DFT results

| Crystal | Symmetry | Case | Theory | Remark | Result |
|---|---|---|---|---|---|
| Co3Fe2Ge | P-3m1 | - | SevenNet-l3i5 (machine-learned potential) | - | volume per atom 11.6 Å³/atom |
| Ag3Al5 | P-6m2 | - | HSE06 hybrid DFT | - | volume per atom 16.7 Å³/atom |
| SnNi2Zr | P63/mmc | - | r2SCAN meta-GGA | - | ΔEf -0.53 eV/atom |
| LuGaB2O6 | R-3 | - | r2SCAN meta-GGA | - | lattice parameter a 4.739 Å; c-axis length 15.29 Å; calculated density 6.069 g cm⁻³; average distance from each atom to its closest neighbor 1.527 Å |
| NbAlPb2O6 | P4/mmm | - | HSE06 hybrid DFT | - | computed direct gap Eg,dir 1.818 eV; mh* (harmonic average over directions) 0.460 m_0 |
| HgSnBiAs | I212121 | - | OFR2 | - | ΔEf 0.08 eV/atom |
| Si4C3Ge | P-43m | +1.5% biaxial strain parallel to (001) | MS-PBEl | doubtful: the k-mesh, or the interpolation on it, may be too coarse | mean density of states in a window of roughly ±0.2 eV centred on EF 0.129 states/eV per atom |
| CuCa | Cmcm | - | r2SCAN meta-GGA | - | volume per atom 23.6 Å³/atom |
| VTaCO | P-6m2 | - | DFT (PBEsol) | - | ΔEf -0.87 eV/atom |
| SnCaTe2 | P4/mmm | - | SOGGA11 | without LO-TO splitting | ω_max(Γ) 195 cm-1 |
| GaZr3 | Pmmn | - | DFT (PBEsol) | - | ρ(300 K) 116.4 μΩ·cm |
| HfCrAs2 | P-3m1 | +2% biaxial strain parallel to (0001) | WC | - | computed Eg 0.00 eV |
| TlYSSe | P-6m2 | - | DFT-LDA | without LO-TO splitting | ω_max(Γ) 288 cm-1 |
| MoTa2Si2 | P4/mbm | - | PET-OMAD-S (machine-learned potential) | - | volume per atom 15.0 Å³/atom |
| GaNi2La2As | P-6m2 | - | HSEsol | - | mean density of states in a window of roughly ±0.2 eV centred on EF 0.525 states/eV per atom |
| PtWHfS6 | P3m1 | - | DFT-LDA | doubtful: it includes the strain energy of another functional's geometry | ΔEf -0.92 eV/atom |